Calculated properties

Formula  Space group  System  Method  VBM depth below vacuum [eV]
RbCuCl3  C2/c  (001) surface, ending in Cl over Cu, from the bulk band edges  r²SCAN  7.54
NpO2F2  R-3m  (0001) slab, O-terminated, with NpF2 beneath, from the bulk band edges  r2SCAN+rVV10  8.05